Calculated properties

When unstrained KCdF3 (Pnma) is measured, the refractive index is 1.46 (at 589 nm). At the PBEsol+D3(BJ) level, KCdF3 (Pm-3m) (on the lattice of KZnF3) shows a lowest optical phonon at the zone centre (negative if imaginary) of -159.3 cm⁻¹, a mean electronic relative permittivity of 2.490, a long-wavelength refractive index (mean over directions) of 1.578 and a birefringence (extraordinary less ordinary index) of 0.000.
At the PBEsol+D4 level, Zn3In2Te6 (P3m1) shows a lowest optical phonon at the zone centre (negative if imaginary) of 11.09 cm⁻¹.
According to LDA, Ge3N4 (P31c) (-0.5% biaxial strain in the (0001) plane) has a lowest optical phonon at the zone centre (negative if imaginary) of 112.7 cm⁻¹ and a mean electronic relative permittivity of 5.026.
According to MACE-MPA-0 (machine-learned potential), Al2 La1 O6 Sc1 (P4/nbm, #125) has a lowest optical phonon at the zone centre (negative if imaginary) of -251.8 cm⁻¹.
At the PBEsol level, Br1 Cl1 I2 In4 (Cm, #8) shows a lowest optical phonon at the zone centre (negative if imaginary) of 22.00 cm⁻¹.
At the r2SCAN level, O2 Pb1 Se1 Ti1 (P4/mmm, #123) shows a lowest optical phonon at the zone centre (negative if imaginary) of -373.0 cm⁻¹.
At the Stillinger-Weber (force field) level, ordered ZnS0.5Se0.5 (P-4m2, #115) ((001) biaxial strain, ε∥ = +1.5%, ε⊥ = 0) shows a lowest optical phonon at the zone centre (negative if imaginary) of 138.2 cm⁻¹.
According to PET-OMat-S (machine-learned potential), Fe2 Ir4 Mn1 Ni5 (Pmmm, #47) has a lowest optical phonon at the zone centre (negative if imaginary) of 77.48 cm⁻¹.
At the PBE level, As2 Ga3 P1 (Cm, #8) ([010] axis strained by +2%, remaining dimensions unchanged) shows a lowest optical phonon at the zone centre (negative if imaginary) of 65.53 cm⁻¹.
According to MACE-MPA-0+D3(BJ) (machine-learned potential), orthorhombic ZnSb (Pbca) (-1% uniaxial strain along [100]) has a lowest optical phonon at the zone centre (negative if imaginary) of 32.86 cm⁻¹.
According to PBEsol, In4 N5 Y1 (I4/mmm, #139) has a lowest optical phonon at the zone centre (negative if imaginary) of 81.66 cm⁻¹.
According to GFN1-xTB (tight binding), ordered Ge0.875Sn0.125 (P3m1, #156) ((0001) biaxial strain, ε = +3%) has a lowest optical phonon at the zone centre (negative if imaginary) of 34.24 cm⁻¹.
At the SevenNet-l3i5 (machine-learned potential) level, O6 Pb2 Ru1 Zr1 (Amm2, #38) shows a lowest optical phonon at the zone centre (negative if imaginary) of -44.51 cm⁻¹.
According to PET-MAD-S 1.6+D3(BJ) (machine-learned potential), Bi1 In1 Se2 Te1 (R3m, #160) has a lowest optical phonon at the zone centre (negative if imaginary) of 30.79 cm⁻¹.
According to PET-MAD-S 1.6 (machine-learned potential), CdBeF4 (Cmmm) has a lowest optical phonon at the zone centre (negative if imaginary) of -452.2 cm⁻¹.
According to GFN1-xTB (tight binding), titanium carbide (P6_3mc, #186) has a lowest optical phonon at the zone centre (negative if imaginary) of -37.02 cm⁻¹.